DFT results

* ordered Hf1.5Ti0.5CN [P-6m2]: vdW-DF-cx theoretical band gap 0.0 eV
* Ta5Cu [Cmmm]: DFT-LDA theoretical band gap 0.0 eV
* InHCl [I4/mmm], at 2 GPa: HISS theoretical band gap 3.4 eV
* Mg2AlTaO6 [Fm-3m]: GW (G0W0 from r2SCAN) theoretical band gap 3.4 eV
* Ta2W2Co [I4/mmm]: hybrid DFT (HSE06) (remark: not the ground state) theoretical band gap 0.0 eV
* W3Ge [P4/mmm], on the lattice of V3Ge: DFT-LDA theoretical band gap 0.0 eV
* LiLu2RuO6 [P21/c], -2.4% uniaxial strain along [010]: r2SCAN-L theoretical band gap 0.6 eV
* IrAg3 [Cmmm], on the lattice of IrRh3: hybrid DFT (HSE06) theoretical band gap 0.0 eV